{"compound": "HgFeVO4", "space_group": "F-43m", "method": "r2SCAN+U", "largest site-resolved magnetic moment [μ_B]": 3.80, "saturation magnetisation μ_0M_s [T]": 0.00, "ferromagnetic stabilization energy relative to the lowest competing magnetic order [meV per magnetic atom]": -16}
{"compound": "Ni-Pd-Zn compound Ni3Pd4Zn", "space_group": "#123", "method": "PBEsol", "largest site-resolved magnetic moment [μ_B]": 0.69, "saturation magnetisation μ_0M_s [T]": 0.31, "Fermi-level spin polarization magnitude [%]": 68, "ferromagnetic stabilization energy relative to the lowest competing magnetic order [meV per magnetic atom]": 17}